## V2Ti in Fd-3m
PET-OMat-S (machine-learned potential) results
remark: without LO-TO splitting
highest Γ-point phonon frequency: 304 cm^-1